Relaxed structures from a DFT study of Cd on Ga's site next to interstitial Li in GaN (P63mc)

They can include metastable forms, forms that only their symmetry keeps from distorting, and reference structures, such as a clean host or a free molecule. Many lattices were held, and may come from another functional. Learned potentials proposed many of the starting structures, and made any amorphous part.

A supercell with the defect (1 Cd, 77 Ga, 1 Li and 78 N atoms), relaxed in r2SCAN:
157
Lattice="11.1438 -2.7574 5.1846 -1.592 -8.2721 10.3692 6.3679 -5.5148 -10.3692" pbc="T T T"
N 7.956 -6.437 -8.413
Ga 6.387 -7.364 -7.714
N 6.396 -7.362 -5.767
N 9.564 -7.353 -5.822
N 12.769 -7.37 -5.841
N 4.776 -4.571 -5.77
Ga 6.365 -9.198 -5.17
Ga 9.519 -9.193 -5.181
Ga 4.777 -6.434 -5.194
Ga 7.975 -6.428 -5.166
Ga 11.16 -6.44 -5.192
N 6.375 -9.19 -3.223
N 9.547 -9.193 -3.231
N 12.724 -9.197 -3.211
N 4.777 -6.434 -3.231
N 7.972 -6.426 -3.217
N 11.155 -6.436 -3.24
N 3.178 -3.674 -3.218
N 6.376 -3.675 -3.214
N 15.917 -9.192 -2.936
Ga 4.787 -10.094 -2.583
Ga 7.96 -10.111 -2.586
Ga 11.13 -10.116 -2.578
Ga 9.561 -7.356 -2.598
Ga 12.741 -7.354 -2.585
Ga 6.37 -7.348 -2.602
Ga 4.775 -4.597 -2.597
Ga 7.967 -4.59 -2.582
Ga 14.312 -10.117 -2.536
Ga 15.92 -7.338 -2.534
N 9.562 -7.362 -0.652
N 6.361 -12.873 -0.642
N 4.788 -10.097 -0.636
N 7.961 -10.111 -0.636
N 11.14 -10.111 -0.631
N 14.306 -10.121 -0.587
N 3.199 -7.357 -0.641
N 6.37 -7.355 -0.649
N 12.742 -7.356 -0.637
N 4.786 -4.599 -0.643
N 7.969 -4.597 -0.627
N 11.144 -4.597 -0.638
N 3.24 -1.842 -0.643
Ga 14.322 -11.955 0.018
Ga 4.758 -11.944 -0.012
Ga 7.951 -11.949 0
Ga 11.145 -11.948 0.002
Ga 3.196 -9.182 0
Ga 6.372 -9.189 0.001
Ga 9.551 -9.194 0.004
Ga 12.728 -9.191 0.022
Ga 7.966 -6.453 -0.033
Ga 4.784 -6.433 -0.004
Ga 11.147 -6.442 -0.008
Ga 14.322 -6.426 0.02
Ga 3.193 -3.681 -0.008
Ga 6.368 -3.674 -0.018
Ga 1.643 -0.936 -0.005
N 9.52 -14.682 1.938
N 4.763 -11.955 1.948
N 7.959 -6.494 1.914
N 11.143 -6.45 1.931
N 3.182 -3.675 1.949
N 6.36 -3.664 1.938
N 14.327 -11.959 1.967
N 7.949 -11.948 1.953
N 11.14 -11.949 1.955
N 3.185 -9.192 1.954
N 6.362 -9.203 1.952
N 9.55 -9.201 1.955
N 12.732 -9.194 1.968
N 1.598 -6.438 1.952
N 4.779 -6.433 1.951
N 9.539 -3.667 1.981
Ga 7.93 -4.691 2.511
Ga 6.306 -1.801 2.527
Ga 6.356 -12.872 2.591
Ga 12.729 -12.864 2.601
Ga 9.541 -12.85 2.592
Ga 4.772 -10.119 2.592
Ga 7.955 -10.112 2.594
Ga 11.142 -10.111 2.599
Ga 14.331 -10.11 2.591
Ga 3.186 -7.355 2.592
Ga 6.356 -7.373 2.592
Ga 9.564 -7.365 2.59
Ga 12.734 -7.355 2.603
Ga 1.59 -4.599 2.59
Ga 4.768 -4.595 2.59
Ga 11.171 -4.609 2.573
Ga 3.171 -1.839 2.593
Li 8.014 -2.787 3.88
N 14.285 -15.462 4.454
N 6.367 -12.868 4.548
N 9.553 -12.871 4.545
N 1.592 -10.108 4.55
N 4.776 -10.116 4.547
N 7.961 -10.113 4.547
N 3.178 -7.362 4.543
N 6.355 -7.372 4.542
N 12.769 -7.397 4.549
N 9.549 -7.337 4.543
N 11.379 -4.73 4.453
N 1.576 -4.602 4.543
N 4.713 -4.611 4.542
N 7.796 -4.637 4.452
N 12.715 -12.806 4.55
N 11.134 -10.094 4.55
Ga 12.74 -14.601 5.232
Ga 7.958 -11.951 5.184
Ga 4.782 -11.945 5.205
Ga 11.123 -11.92 5.192
Ga 3.186 -9.196 5.186
Ga 6.366 -9.199 5.186
Ga 9.543 -9.175 5.185
Ga 12.75 -9.211 5.185
Ga 11.184 -6.469 5.18
Ga 1.593 -6.437 5.183
Ga 4.766 -6.449 5.182
Ga 7.939 -6.42 5.167
Ga 6.276 -3.732 5.229
Cd 9.682 -3.752 5.304
N 7.963 -11.946 7.139
N 11.139 -11.944 7.142
N 3.19 -9.191 7.137
N 6.372 -9.191 7.139
N 9.55 -9.181 7.138
N 1.603 -6.431 7.135
N 4.778 -6.433 7.136
N 7.954 -6.421 7.127
N 11.149 -6.432 7.139
N 12.738 -14.694 7.16
Ga 9.551 -12.868 7.777
Ga 12.734 -12.852 7.791
Ga 1.595 -10.107 7.778
Ga 4.78 -10.107 7.776
Ga 7.964 -10.108 7.775
Ga 11.145 -10.102 7.767
Ga 0.019 -7.356 7.774
Ga 3.189 -7.352 7.774
Ga 6.372 -7.349 7.771
Ga 9.549 -7.335 7.766
N 4.791 -10.106 9.728
N 7.971 -10.107 9.734
N 11.151 -10.107 9.714
N 3.184 -7.343 9.727
N 6.367 -7.35 9.726
N 9.547 -7.338 9.721
Ga 9.571 -9.176 10.337
Ga 7.965 -11.946 10.379
Ga 11.147 -11.941 10.357
Ga 3.201 -9.18 10.351
Ga 6.373 -9.185 10.354
N 11.157 -11.938 12.298
N 6.357 -9.19 12.31
N 9.606 -9.16 12.283
Ga 8.03 -10.036 12.882
